Simulation summary

RhBi3 (space group Pnma), (001) surface, slab: large / r²SCAN / adsorption energy E_ads of H at the r2SCAN level: 0.21 eV / r²SCAN adsorption energy of CO: -0.46 eV / r2SCAN adsorption energy of H relative to that of CO: 0.66 eV
La₂NiHfO₆(112) (space group #14) / r2SCAN+U / E_surf: 1.3 J/m2